First-principles data

Compound & Space group & Functional & Bare intraband plasma frequency ħω_p [eV] & Energy of the lowest-lying plasmon [eV] & Plasmonic FOM (−Re ε/Im ε) at 633 nm & Solar absorptance of an opaque sample [%] & Visible light transmission (VLT) through a 10 nm film [%] & Width of the photon-energy range with hyperbolic dispersion [eV] \\
\hline
ordered Cu$_3$Ga$_{0.75}$Al$_{0.25}$ & P4/mmm, no. 123 & DFT-r2SCAN & 8.51 & 16.50 & 1.1 & 21 & 34 & 0.00 \\